First-principles data

HISS predicts that ZrRuFeSn (space group P-43m) has a mean atomic volume of 16 A^3/atom. HSE12s predicts that a neutral In-on-Te antisite defect in In3Y10Te3 (space group P-62m, #189) (32-atom simulation cell) has a mean density of states in a window of roughly ±0.4 eV centred on EF of 0.597 states/eV per atom. DFT-HSE06 predicts that neutral O in an interstitial position in Al3Sc5N8 (space group P-4, #81) (32-atom simulation cell) has a calculated width of the largest electronic gap close to EF of 3.664 eV and a calculated highest occupied to lowest unoccupied eigenvalue gap of 3.664 eV. PET-OMat-S (machine-learned potential) gives a neutral Ti-site vacancy (next to 8 Ru) in Al3Ru8Ti5 (space group P2/m, #10) (32-atom host supercell, chemical potentials taken from the elemental phases) a formation energy of 4.8 eV. DFT-HSE06 predicts that the (001) surface of Ca2MgO3 (space group Immm) (14.6 Å film) has a calculated min. direct gap of 3.114 eV. vdW-DF-cx predicts that a substitutional O impurity at the S site (site 4 of 4) in Sc5S7 (space group C2/m, #12) (site fraction 1/21) (remark: doubtful: it includes the strain energy of another functional's geometry) has a ΔE_sub of -1.3 eV. DFT-r2SCAN predicts that CuAgSr2O4 (space group P4/mmm, #123) has a formation enthalpy of -1.8 eV/atom. PET-OMat-S (machine-learned potential) predicts that Ni2FeMn (space group Pmmm, #47) (remark: not the ground state; doubtful: it relaxed to a cell whose proportions differ from the given one's by over 8%) has a formation enthalpy of 0.0 eV/atom. r2SCAN+SOC gives the (100) surface of TiTa (space group P4/nmm) (11.4 Å film) an E_vac − EF of 3.6 eV. DFT-PBEsol predicts that a neutral Ni vacancy (5-fold site) in Sr2RhNi3Sb4 (space group P-4m2) (30-atom cell, from the pure elements) has a formation energy of 0.6 eV. HISS+SOC predicts that BiKSeTe (space group R3m, #160) has a calculated min. direct gap of 1.196 eV. DD-r2SCANH predicts that a neutral Se-on-Te antisite defect (site 2 of 3) in Pb4SeTe3 (space group Pm, #6) (32-atom simulation cell) has a calculated width of the largest electronic gap close to EF of 0.830 eV and a calculated highest occupied to lowest unoccupied eigenvalue gap of 0.830 eV.